With rev-vdW-DF2, we obtain for atomic N adsorbed on Ru(0001) precovered with 1.3 dmbd per nm² (1.59 nm² cell, dmbd: 2,3-dimethylbutadiene) a net atoms-in-molecules (AIM) charge of the adsorbate of -0.89 e, an adsorption-induced work function shift Δφ of 0.03 eV and a highest harmonic vibrational frequency of the adsorbate of 540 cm-1.
With rev-vdW-DF2, we obtain for Ni(CH2CHCH2)2 adsorbed on Si-terminated NiSi2(111) precovered with 5.2 CH3 per nm² (1.15 nm² cell) a net atoms-in-molecules (AIM) charge of the adsorbate of -1.30 e, an adsorption-induced work function shift Δφ of -0.38 eV and a highest harmonic vibrational frequency of the adsorbate of 3103 cm-1.